DFT results

## CH2C(O)CHNC adsorbed on Cu(111)
rev-vdW-DF2 results
d(C_ads–Cu_surf), shortest: 1.91 Å
d(O_ads–Cu_surf), shortest: 2.03 Å
longest C–N bond in the adsorbed species: 1.35 Å
longest C–H bond in the adsorbed species: 1.10 Å
longest C-C bond length in the adsorbate: 1.45 Å
d_C–O of the adsorbed species: 1.33 Å